{"formula": "one indium atom on a suspended hexagonal BN single layer containing a double vacancy", "xc": "rev-vdW-DF2 on r²SCAN+rVV10 geometries", "remark": "not checked against measurements; leaving the opening costs more", "penetration barrier through the sheet from the landing site [eV]": 0.51}
{"formula": "one Ru atom on suspended single-layer 1H-WSe2 with a pair of neighbouring V_Se in the upper face", "xc": "r²SCAN+rVV10", "remark": "not checked against measurements", "activation energy for passing through the sheet from above, starting from the landing site [eV]": 3.93, "through-sheet diffusion barrier from below, starting at the landing site [eV]": 0.99}